formula, symmetry, case, method, remark, result
AlB2-type ScZn2, -, -, LDA, -, density of states within about 0.2 eV of the Fermi level 0.736 states/eV per atom; mean Fermi velocity 4.554 10⁵ m/s
Pt5Cu, C2/m, "(110) surface, 5.3 Å film", WC, -, density of states within about 0.2 eV of the Fermi level 1.563 states/eV per atom
tetragonal cerium nickel phosphide CeNi2P2, I4/mmm, "(1 0 0) facet, 5.8 Å thick", PBEsol, -, density of states within about 0.2 eV of the Fermi level 2.012 states/eV per atom
trigonal niobium vanadium gallium carbide Nb3VGa2C2, P3m1, "(11-20) facet, 7.7 Å thick", r²SCAN+D3(BJ), -, density of states within about 0.2 eV of the Fermi level 0.659 states/eV per atom
tetragonal Ni4ZnAl3 intermetallic, P4/mmm, "(1 1 0) facet, 4.0 Å thick", HSE06, doubtful, density of states within about 0.2 eV of the Fermi level 0.454 states/eV per atom
orthorhombic lanthanum scandium carbide LaScC, Pmmn, "(0 1 0) facet, 9.2 Å thick", PBEsol, -, density of states within about 0.2 eV of the Fermi level 1.008 states/eV per atom
Zr2Zn3, Cmcm, -, LDA, -, density of states within about 0.2 eV of the Fermi level 0.995 states/eV per atom
trigonal MgHf2Ni4Al intermetallic, P-3m1, -, LDA, -, density of states within about 0.2 eV of the Fermi level 0.627 states/eV per atom
VMo4, R-3m, -, HSE06, -, density of states within about 0.2 eV of the Fermi level 0.411 states/eV per atom
tetragonal LaYAgAl intermetallic, P4mm, "(1 1 0) facet, 7.6 Å thick", HSE06, -, density of states within about 0.2 eV of the Fermi level 0.625 states/eV per atom
Heusler TiRu2Si, -, "(1 1 0) facet, 14.7 Å thick", HSE06, -, density of states within about 0.2 eV of the Fermi level 0.198 states/eV per atom
tetragonal yttrium gallium oxide Y4Ga2O, I4/mmm, "(1 0 0) facet, 11.2 Å thick", BEEF-vdW, -, density of states within about 0.2 eV of the Fermi level 0.729 states/eV per atom
monoclinic Ti4TaRu intermetallic, C2/m, "(0 1 0) facet, 8.9 Å thick", optB88-vdW, -, density of states within about 0.2 eV of the Fermi level 1.339 states/eV per atom
SnTe5, P2/m, "(100) surface, 11.0 Å film", optPBE-vdW, -, density of states within about 0.2 eV of the Fermi level 0.714 states/eV per atom
orthorhombic ScAu3 intermetallic, Pmmn, "(1 0 0) facet, 4.8 Å thick", r2SCAN, -, density of states within about 0.2 eV of the Fermi level 0.466 states/eV per atom
orthorhombic MnFe3Co intermetallic, Imm2, "(0 1 0) facet, 5.2 Å thick", r2SCAN, -, density of states within about 0.2 eV of the Fermi level 0.830 states/eV per atom; spin polarisation near the Fermi level -65.26 %